First-principles data

formula, symmetry, system, method, result
Zr3Se2, I4/mmm, "C substituting for Se, 6.25% C", r²SCAN+SOC, D(E) averaged from about 0.4 eV below to about 0.4 eV above E_F 0.480 states/eV per atom
ZrCr2Al4, I4/mmm, -, OFR2, D(E) averaged from about 0.4 eV below to about 0.4 eV above E_F 0.728 states/eV per atom
Mo3S3Br, R-3, "neutral S vacancy, 28-atom cell", GGA-PBEsol, D(E) averaged from about 0.4 eV below to about 0.4 eV above E_F 0.514 states/eV per atom
AlFe8Nb2Ta, P3m1, "copper-on-iron substitution (site 2 of 4), 1 in 24", GGA-PBEsol, D(E) averaged from about 0.4 eV below to about 0.4 eV above E_F 1.099 states/eV per atom; electron spin polarization in an energy window around E_F -1.58 %; M_tot per cell 23.75 μB; max. atomic spin moment m_s 1.347 μB